First-principles data

formula; space group; theory; calculated band gap [eV]; experiment
CsCl-type potassium iodide; -; HSE06; 4.41; KI (Fm-3m): band gap 6.32 eV (from Wannier series limit, n=1 and 2 lines, optical exciton series)
Cm2Br3; C2/m; HSE06; 1.11; -
AgCu2F8La; I-4, tetragonal; HSE06; 3.75; -
Ir9Mn2Ru; P4/mmm, tetragonal; r²SCAN; 0.00; -